crystal, symmetry, system, theory, remark, result
RhCo4Ga5, "P4/mmm, tetragonal", "+1% strain along the [001] axis, no transverse cell relaxation", SevenNet-l3i5 (machine-learned potential), -, "strain energy per atom 0.830 meV per atom; uniaxial stress (+ tensile, − compressive) 2.116 GPa"
K2SrCd2Te4, "C2/m, monoclinic", "(010) biaxial strain, ε = -0.8%", GGA-PBEsol, -, strain energy per atom 0.683 meV per atom; avg. in-plane stress (+ = tension) -0.314 GPa
MgPb3Se2Te2, "R3m, rhombohedral", "(10-10) biaxial strain, ε = -2%", GFN1-xTB (tight binding), -, strain energy per atom 5.828 meV per atom; avg. in-plane stress (+ = tension) -1.775 GPa
CsPbInCl6, "P312, trigonal", "+1.5% equibiaxial strain in (0001), other strain components zero", r²SCAN, -, strain energy per atom 1.573 meV per atom; avg. in-plane stress (+ = tension) 0.602 GPa
La2Y3LuO9, P3m1, +1.6% biaxial strain in the (10-10) plane, r²SCAN, -, strain energy per atom 2.119 meV per atom; avg. in-plane stress (+ = tension) 1.594 GPa
InGa6P7, "I-4m2, tetragonal", "(110) biaxial strain, ε = +2%", PET-OMat-S (machine-learned potential), -, strain energy per atom 6.196 meV per atom; avg. in-plane stress (+ = tension) 2.258 GPa
Au3In, "Pmmn, orthorhombic", "+2.25% equibiaxial strain in (001), other strain components zero", MACE-MPA-0 (machine-learned potential), -, strain energy per atom 11.55 meV per atom; avg. in-plane stress (+ = tension) 4.001 GPa
ScVTa2O8, "P2, monoclinic", "(001) biaxial strain, ε = +3%", PET-OMat-S (machine-learned potential), -, strain energy per atom 18.38 meV per atom; avg. in-plane stress (+ = tension) 8.090 GPa
PtCoCu6, "P4/mmm, tetragonal", "(001) biaxial strain, ε = +1.6%", EAM (force field), -, strain energy per atom 2.261 meV per atom; avg. in-plane stress (+ = tension) 1.831 GPa
Mg3Nb2O8, "C2/m, monoclinic", [100] axis strained uniaxially by -3%, MACE-MPA-0+D3(BJ) (machine-learned potential), -, "strain energy per atom 4.803 meV per atom; uniaxial stress (+ tensile, − compressive) -4.104 GPa"
AgCu2Al, "Pm, monoclinic", [010] axis strained uniaxially by +2.4%, r²SCAN, doubtful, strain energy per atom 1.300 meV per atom
InGaSb2, P4/mmm, +3% uniaxial strain along [110], LDA, "doubtful: the k-mesh, or the interpolation on it, may be too coarse", "strain energy per atom 7.420 meV per atom; uniaxial stress (+ tensile, − compressive) 2.872 GPa"
WIr5, "Amm2, orthorhombic", "(100) biaxial strain, ε = -1.2%", PET-MAD-S 1.6 (machine-learned potential), -, strain energy per atom 7.327 meV per atom; avg. in-plane stress (+ = tension) -7.016 GPa
WAlO4, "Cmmm, orthorhombic", "(001) biaxial strain, ε = +1.5%", MACE-MPA-0 (machine-learned potential), doubtful: it relaxed to a cell whose proportions differ from the given one's by over 8%, strain energy per atom 5.156 meV per atom; avg. in-plane stress (+ = tension) 5.064 GPa
La5As4Sb, I4/mmm, +1.5% biaxial strain in the (001) plane, PET-OMat-S (machine-learned potential), -, strain energy per atom 6.274 meV per atom; avg. in-plane stress (+ = tension) 2.097 GPa
ZrTiGe2O8, "I-4, tetragonal", "(001) biaxial strain, ε = +2.4%", SevenNet-0 (machine-learned potential), -, strain energy per atom 14.28 meV per atom; avg. in-plane stress (+ = tension) 8.846 GPa